Q: What does HSE06 ΔSCF on r²SCAN+rVV10 geometries give for an O atom (bonded to H and C, and to Hf of the surface; donating an H bond to O) of intact adsorbed iPrOH on OH-terminated m-HfO2(001) (7.6 bridging OH nm⁻²) (coverage = 0.95/nm2) (remark: its lab check passed, but had no case like this)?
A: The O 1s core ionization energy (relative to the vacuum level of the surface with no adsorbate, calibrated using one experimental peak) is 538.37 eV and the O 1s CLS relative to the substrate component is 3.06 eV.